Calculated properties

Task: estimate the PET-MAD-S 1.6 (machine-learned potential) result for a (1 0 1)-oriented surface of CaCdF4 (P4/mmm) (t_film = 6.4 Å).
Answer: surface energy σ 0.50 J m-2

Q: What does DFT (PBE) give for a (1 1 0)-oriented surface of Pb3Se2Te (I4/mmm) (t_film = 6.2 Å) (remark: doubtful: it includes the strain energy of another functional's geometry)?
A: The surface energy σ is 0.08 J m-2.

Q: What does PBE+D3 give for a (1 0 0)-oriented surface of In2GaP3 (I-4m2) (t_film = 8.2 Å) (remark: doubtful: it includes the strain energy of another functional's geometry)?
A: The surface energy σ is 0.79 J m-2.

Task: estimate the revPBE result for a (1 1 0)-oriented surface of α′-CoFe (t_film = 10.0 Å) (remark: doubtful: it includes the strain energy of another functional's geometry).
Answer: surface energy σ 2.46 J m-2

Task: estimate the PET-OMat-S (machine-learned potential) result for a (0 1 0)-oriented surface of Nb2Cr2CN (P21/m) (t_film = 4.6 Å).
Answer: surface energy σ 2.72 J m-2

Q: What does RPBE give for a (1 0 0)-oriented surface of WP2 (C2/m) (t_film = 11.1 Å) (remark: doubtful: it includes the strain energy of another functional's geometry)?
A: The surface energy σ is 1.33 J m-2.

Task: estimate the DFT (PBEsol) result for a (0 0 1)-oriented surface of ScBN2 (C2/m) (t_film = 9.8 Å) (remark: doubtful: it includes the strain energy of another functional's geometry).
Answer: surface energy σ 0.66 J m-2

Task: estimate the MACE-MPA-0 (machine-learned potential) result for a (1 1 0)-oriented surface of VGeSi (F222) (t_film = 4.1 Å).
Answer: surface energy σ 1.57 J m-2

Task: estimate the DFT (PBE) result for a (1 0 0)-oriented surface of Pd2InSb (Pmn21) (t_film = 3.9 Å) (remark: doubtful: it includes the strain energy of another functional's geometry).
Answer: surface energy σ 0.81 J m-2

Q: What does r2SCAN+rVV10+SOC give for a (0 1 0)-oriented surface of InI (Cmcm) (t_film = 6.2 Å)?
A: The surface energy σ is 0.21 J m-2.

Task: estimate the revPBE result for a (0 1 0)-oriented surface of PtPdGeSi (Pmc21) (t_film = 18.3 Å) (remark: doubtful: it includes the strain energy of another functional's geometry).
Answer: surface energy σ 1.22 J m-2

Task: estimate the DFT (PBEsol) result for a (0001)-oriented surface of TaGeSi (P3212) (t_film = 13.3 Å).
Answer: surface energy σ 2.27 J m-2